- LiCuFeF6 (lithium copper iron fluoride) [#102]: DFT-PBEsol largest atomic moment 3.73 μB, magnetisation 0.47 T, size of the spin polarisation at Fermi level 100 %, lead of parallel spins over the best other order 4 meV per magnetic atom